KInO2 (space group P63/mmc), (11-20) surface, 8.3 Å film / r²SCAN+D4 / IP: 4.4 eV
Cs₂PtF₄Cl₂ (space group I4/mmm), (100)-oriented surface, 13.9 Å film / HSE12 / IP: 8.2 eV
As2O3, neutral O vacancy (site 2 of 3) in a sheet, 20-atom cell / DFT-LDA / IP: 5.3 eV
Ag2TeS (space group Cmc21), (100) surface, 11.1 Å film / HSE / IP: 5.3 eV
ZrTiGe₂O₈ (space group Cmm2), (010)-oriented surface, 9.8 Å film / DFT-LDA / IP: 7.3 eV
Na3BrI2 (space group I4/mmm), (110) surface, 9.4 Å film / HSE / IP: 6.8 eV
Rb2HfCl6, (10-11) film, about 12 Å thick ({111} on the underlying cubic axes), with K for the outermost Rb / GGA-PBEsol (remark: doubtful: the cells may differ in a second way, such as a distortion that only some of them made, so their differences needn't come from the stated change) / IP: 7.2 eV
MgSn₂As₂, (11-20) film, about 8 Å thick (on the ordered crystal's own axes), with Ge for the outermost Sn / BEEF-vdW / IP: 4.8 eV
In₂AlNP₂ (space group Imm2), (010)-oriented surface, 7.9 Å film / GGA-PBEsol / IP: 4.5 eV
ordered Cd₀.₅Zn₀.₅O (space group Cmc2₁), (010)-oriented surface, 12.6 Å film / HSE12 / IP: 6.3 eV
Ruddlesden-Popper barium orthostannate, (100)-oriented surface, 8.3 Å film / HSE12 / IP: 5.3 eV
Si₂Se, S-for-Se substitution (S_Se) in a sheet, 1 in 16 / HISS / IP: 5.5 eV
CsNaZnS₂ (space group C2/c), (100)-oriented surface, 10.0 Å film / DFT-LDA / IP: 4.8 eV
ScAgSe₂ (space group P2₁2₁2₁), (100)-oriented surface, 9.9 Å film / HISS+SOC / IP: 6.1 eV
ordered Ga₀.₈Al₀.₂P (space group R3m), (11-20)-oriented surface, 3.8 Å film / r²SCAN / IP: 5.9 eV
ordered CdSe₀.₅Te₀.₅ (space group P4/nmm), (100)-oriented surface, 8.3 Å film / sX-LDA (remark: doubtful: this k-mesh is coarse for a metal) / IP: 5.4 eV
CdSn₅O₆ (space group Pm), sheet, 1 layer / r²SCAN+D3(BJ) (remark: doubtful) / IP: 5.0 eV
MgSb2F8 (space group C2/m), sheet, 1 layer / N12-SX / IP: 7.5 eV
TiGeTe₄ (space group Cmc2₁), sheet, 2 layers / DFT-LDA / IP: 4.8 eV
AlSiO₃, (10-10) film, about 8 Å thick (on the ordered crystal's own axes), with S for the outermost O / HSE / IP: 6.4 eV
KCuTe, (11-20) film, about 11 Å thick (on the ordered crystal's own axes), with Na for the outermost K / r²SCAN / IP: 4.5 eV
BeCdZnTe3 (space group P3m1), (11-20) surface, 8.5 Å film / HSE12 / IP: 6.0 eV
BaSrSbI (space group R3m), (11-20) surface, 9.8 Å film / HSE / IP: 3.8 eV
Cs2Se (space group Fdd2), (010) surface, 9.6 Å film / DFT-LDA / IP: 2.9 eV